Simulation summary

Calculations on Si_O in MgAl2O4 spinel with DD-RSH-CAM (remark: this charge state isn't settled) yield a distance from the Si atom to its nearest neighbour, O (charge +5) of 1.73 Å, a displacement of the Si atom from the lattice site (charge +5) of 2.21 Å, a distance from the Si atom to its nearest neighbour, O (charge +4) of 1.75 Å, a displacement of the Si atom from the lattice site (charge +4) of 1.36 Å, a distance from the Si atom to its nearest neighbour, O (charge +2) of 1.83 Å and a displacement of the Si atom from the lattice site (charge +2) of 1.11 Å.